Computed values

crystal; symmetry; system; functional; E_form [eV]
ZrSn2GeO8; I-4; neutral Sn vacancy (4-fold site), 24-atom cell, from the pure elements; DFT-PBE; 10.0
tetragonal S1 Si1 Th1; No. 139; neutral thorium monovacancy, supercell size: 30 atoms, reference: pure elements; PET-MAD-S 1.6 (machine-learned potential); 4.7